| compound | system | method | remark | O K-edge absorption intensity at the top of peak 1 of 3 (as a cross section) [Mb] | absolute height of the 2nd of 3 peaks in the oxygen K-edge absorption spectrum [Mb] | peak absorption cross section σ_peak at the oxygen K edge (3rd peak out of 3) [Mb] |
|---|---|---|---|---|---|---|
| amorphous InGaZnO4 | O atom (neighbours Ga at 1.83 Å (which has 4 O), Ga at 1.87 Å (4 O), In at 2.17 Å (6 O)), no defects, quench #7, broadening = 1 eV, energy calibrated to expt. ZnO peak | LAK with a full core hole on r2SCAN geometries | not checked against measurements; a learned potential made the glass | 0.93 | 0.49 | 0.39 |